Calculated properties

| compound | symmetry | case | expt. | functional | remark | result |
|---|---|---|---|---|---|---|
| ScRu4Sn3 | I4/mmm | (100) surface, 9.0 Å film | - | hybrid DFT (HSE06) | - | calculated bandgap energy 0.00 eV |
| Fe15Ni intermetallic | No. 221 | - | - | DFT (r2SCAN) | - | lattice constant a 5.721 Å |
| GeSiO4 | P-421m | (001) surface, 5.6 Å film | - | DFT (r2SCAN) | - | conduction band minimum below the vacuum level 4.73 eV |
| Li2Ba2PSb(11-20) surface | No. 187 | d_slab = 9.4 Å | - | hybrid DFT (HSE06) | - | surface formation energy 0.63 J/m^2 |
| Ta6CoSn2 intermetallic | No. 157 | neutral H interstitial (H_{i}), pure-element reservoirs, 27-atom supercell | - | hybrid DFT (HSE06) | doubtful: it includes the strain energy of another functional's geometry | defect formation energy -0.03 eV |
| BaPbHgO2Br2 | No. 8 | Hg-site Cu (Cu_{Hg}), substituted fraction x = 1/4 | - | DD-RSH-CAM | doubtful | calculated maximum bandgap in the neighbourhood of the Fermi energy 4.572 eV |
| mercury zinc sulfide (HgZnS2) | No. 122 | - | - | hybrid DFT (HSE06) | - | calculated bandgap energy 1.55 eV |
| HfPd4Zn5 intermetallic | No. 123 | - | - | N12 | doubtful: it includes the strain energy of another functional's geometry | ΔH_f -0.50 eV/atom |
| YNi4Sn6 intermetallic | No. 121 | (001)-oriented surface, d_slab = 13.9 Å | - | r2SCAN+rVV10 | - | surface formation energy 0.75 J/m^2 |
| BaIr2Sn2 intermetallic | No. 129 | (100)-oriented surface, d_slab = 4.5 Å | - | DFT (r2SCAN) | - | work function φ 3.32 eV |
| barium rhodium germanide (BaRh2Ge2) | No. 139 | - | - | PET-OMAD-S (machine-learned potential) | - | ΔH_f -0.76 eV/atom |
| Fr3OI | P63/mmc | N substituting for O, 1 in 6 | - | hybrid DFT (HSE06) | - | calculated maximum bandgap in the neighbourhood of the Fermi energy 1.217 eV; calculated E_LUMO − E_HOMO 1.217 eV; total magnetic moment per cell 1 μ_B; largest atomic spin magnetic moment 0.597 μ_B |
| LaPt4CuGa2 intermetallic | No. 166 | - | - | MACE-MPA-0 (machine-learned potential) | - | arithmetic mean of the Voigt and Reuss shear moduli 31.46 GPa; Young's modulus (Voigt–Reuss–Hill average) 87.12 GPa; c11 186.4 GPa; c12 129.1 GPa; c13 88.03 GPa; c33 165.1 GPa |
| MnPd2Au | P4/mmm | neutral Pd vacancy, 32-atom cell | - | DFT (r2SCAN) | - | mean radial shift ⟨Δr⟩ of the defect's first neighbours (negative if inward) -0.034 Å; maximum atomic displacement in the host lattice 0.062 Å |
| Mg5Rh6Bi intermetallic | No. 12 | neutral antisite Mg on the Rh sublattice (Mg_{Rh}) (8-fold site), pure-element reservoirs, 36-atom supercell | - | PET-MAD-S 1.6 (machine-learned potential) | - | defect formation energy 0.65 eV |
| Pt2CuZn intermetallic | No. 166 | - | - | optB88-vdW | doubtful: it includes the strain energy of another functional's geometry | ΔH_f -0.27 eV/atom |
| HgZn5S3Se3 | Pm | P substituting for S (next to 2 Hg and 2 Zn), 1 in 6 | - | vdW-DF2 | - | substitution energy 1.74 eV |
| Ca3Au8Sn3 intermetallic | No. 2 | neutral antisite Sn on the Ca sublattice (Sn_{Ca}) (next to 12 Au and 4 Sn), simulation box of 28 atoms | - | DFT-LDA | - | average DOS within approximately ±0.4 eV of the Fermi level 0.384 states/eV per atom |
| CoAuSn6 | R-3 | Pd substituting for Au, 1 in 4 | - | DFT-LDA | - | average DOS within approximately ±0.4 eV of the Fermi level 0.569 states/eV per atom |
| CaH2ZnSiO5 | Cc | Cl substituting for O (site 5 of 5), 1 in 20 | - | hybrid DFT (HSE06) | - | calculated maximum bandgap in the neighbourhood of the Fermi energy 4.515 eV; calculated E_LUMO − E_HOMO 0.000 eV |
| beta-molybdenum digermanide | No. 139 | Ge-site Re (Re_{Ge}), substituted fraction x = 1/18 | - | MS2 | - | average DOS within approximately ±0.4 eV of the Fermi level 0.384 states/eV per atom |
| Sr3In2Sn2 intermetallic | No. 71 | (100)-oriented surface, d_slab = 11.4 Å | - | hybrid DFT (HSE06) | doubtful: it includes the strain energy of another functional's geometry | surface formation energy 0.78 J/m^2 |
| InClBr2 | C2 | sheet, 3 layers | - | HLE17 | - | conduction band minimum below the vacuum level 5.71 eV |
| chalcopyrite CdSiAs2 | I-42d | Pd substituting for Si, 1 in 8 | undoped CdSiAs2 (I-42d): band gap = 1.6 eV | hybrid DFT (HSE06) | - | calculated maximum bandgap in the neighbourhood of the Fermi energy 0.622 eV; calculated E_LUMO − E_HOMO 0.000 eV |